DFT-HSE06 predicts that Zr_{Zn} in wurtzite zinc oxide (net charge +2 e) has a distance between Zr and its 3 nearest O neighbours of 1.97 Å, a Zr–O bond-stretching stiffness for each of the 3 O atoms closest to Zr of 16.0 eV/Å², a Zr–O distance (4th nearest O atom) of 1.99 Å and a spring constant along the line from zirconium to the 4th closest oxygen atom of 14.8 eV/Å².